Computed values

According to PBEsol ΔSCF on r²SCAN+rVV10 geometries, a C atom (in C4H10InO3; bonded to 2 H, C and In) of the adsorbed product of the step O-InEt2* + O3 → O-InEt(OOOEt)* (earlier: InEt3 binds at O-H and loses Et as C2H6) on hydroxylated α-cristobalite SiO₂(101) (single silanols, 4.9 OH/nm²) (areal coverage of 0.61 per square nanometer) (remark: not checked against measurements; the product may have lower forms) has a core-level C 1s binding-energy shift (relative to C bonded to 2 H, C and In in gaseous InEt3) of 0.66 eV.